Crystal & Symmetry & Case & Theory & Remark & Computed lowest direct band-gap energy E$_{dir}$ [eV] \\
\hline
Mo$_2$S$_3$Se & P$\bar{3}$m1 & - & GFN1-xTB (tight binding) & doubtful: it relaxed to a cell whose proportions differ from the given one's by over 8% & 1.108 \\
strontium zirconium oxide & P4mm & under an applied pressure of 3 GPa & GW (G₀W₀@PBE) & - & 5.316 \\